Computed values

r²SCAN predicts that an Ag dopant on a Cd site (site 2 of 2) in MgCdSe2 (Cm, monoclinic) (1/8 substitution) has a lattice constant a of 14.18 Å, a lattice constant b of 4.225 Å, a lattice constant c of 7.419 Å, a mean distance from the doped site to its 4 nearest neighbours of 2.629 Å and a change in volume per atom of -0.464 %.
r²SCAN gives a neutral Au vacancy in Mg4AuCu (I422) (48-atom cell) a density of states within about 0.4 eV of the Fermi level of 0.351 states/eV per atom.
r²SCAN gives a Ga dopant on a Mg site in MgCN2 (R-3m, rhombohedral) (with 12.5% gallium) a lattice constant a of 3.264 Å, a lattice constant c of 14.16 Å, a mean distance from the doped site to its 6 nearest neighbours of 2.209 Å and a change in volume per atom of 0.221 %.
PBEsol predicts that Ag2HgGeTe2S2 (C2, monoclinic) has a formation energy of -0.13 eV/atom.